Simulation summary

- Ta2Ru3Co3 [P4mm], neutral Ru vacancy (next to 4 Co, 4 Ru and 4 Ta), 32 atoms per supercell, pure elements as reference: MACE-MPA-0 (machine-learned potential) formation energy 2.23 eV
- Sc2Cu2In [P4/mbm], (101) facet, slab thickness = 12.3 Å: r2SCAN+SOC (remark: doubtful: it includes the strain energy of another functional's geometry) surface energy 1.51 J/m2
- Cu2HgSiSe2Te2 [Fmm2], (110) facet, slab thickness = 8.9 Å: PBEsol theoretical band gap 0.00 eV
- Ba2PbF6 [Immm], (001) facet, slab thickness = 6.4 Å: HSE06 mean distance to the nearest neighbour 2.578 Å, distance between the film's outermost nuclei 4.069 Å, shortest distance between two atoms 2.567 Å
- Ca2Pt3ZnSi4 [P-4m2]: rev-vdW-DF2 density of states within about 0.4 eV of the Fermi level 0.386 states/eV per atom
- HfNbPtS6 [P3m1], neutral S-on-Hf antisite, 36-atom supercell: r2SCAN+D3(BJ)-ATM+SOC density of states within about 0.4 eV of the Fermi level 0.222 states/eV per atom
- Hf2PdAl3 [P63/mmc]: HSE06 density of states within about 0.4 eV of the Fermi level 0.600 states/eV per atom
- Sc4FeZn3 [P4/mmm], (110) facet, slab thickness = 6.8 Å: HSE06 magnetic moment 0.01 μB/atom